First-principles data

Crystal	Space group	Theory	Result
BiZr₄Te₃	#59	r2SCAN+rVV10	ρ 7.72 g cm⁻³; energy relative to competing phases 31 meV per atom; cohesive energy 5.15 eV per atom; density of states at the Fermi level 0.59 per eV per atom
Sc₅HfN₄	#12	DFT-r2SCAN	surface energy of the most stable facet and termination 1.21 J/m²; work function of the most stable termination of the lowest-energy surface 2.59 eV